According to r2SCAN+rVV10, Ba<sub>2</sub>MgAsP (Cmc2<sub>1</sub>) (300 K) has a median mean free path of heat carriers of 42 nm, a thermal-conductivity-weighted median phonon group velocity of 2.1 km s⁻¹ and a median τ of heat-carrying phonons of 20 ps.